crystal  symmetry  system  method  remark  result
LaPd6Te2  I4mm, no. 107  (100) surface plane, 8.2 Å slab  r2SCAN meta-GGA  -  average nearest-neighbour interatomic distance 2.687 Å; extent of the slab's atomic coordinates along the surface normal 6.860 Å; separation of the closest pair of atoms 2.566 Å
Sc2Bi2TeSe  P4mm, no. 99  -  HSE12s  doubtful: it includes the strain energy of another functional's geometry  E_mix (ref. ScBiTe and ScBiSe, both P4/nmm) 23.33 meV per atom
YPo  Fm-3m, no. 225  (10-10) surface plane, 7.6 Å slab  r2SCAN+D3(BJ)-ATM+SOC  -  calculated band gap 0.00 eV
Zr2MoFe3  R-3m, no. 166  hafnium substituting for zirconium, 1 of 12 replaced  r2SCAN meta-GGA  -  substitution energy -0.06 eV
PtNi6Zn2  C2/m  (100) surface, 11.3 Å film  DFT (PBEsol)  -  specific surface energy 2.13 J m⁻²
BaSrHfZrO6  F-43m, no. 216  -  MS2  -  calculated band gap 3.77 eV
K2MgC2O6  R-3m, no. 166  sodium substituting for magnesium, 1 of 4 replaced  optB86b-vdW  doubtful: it includes the strain energy of another functional's geometry  substitution energy 3.30 eV
Sc6AgTe2  P-62m, no. 189  (10-10) surface plane, 6.7 Å slab  r2SCAN meta-GGA  -  average nearest-neighbour interatomic distance 2.880 Å; extent of the slab's atomic coordinates along the surface normal 4.776 Å; separation of the closest pair of atoms 2.759 Å